DFT-r2SCAN predicts that CoCu₄In [F4̄3m, cubic] (+0.8% (001) biaxial strain) (remark: doubtful: the cells may be in different spin or electronic states, so their differences needn't come from the stated change) has a net magnetization of 0.32 μ_B/atom.